Computed values

[DD-RSH-CAM+SOC] ottemannite Sn2S3 (Pnma), biaxially strained by -1% in the (001) plane: calculated direct band gap = 1.454 eV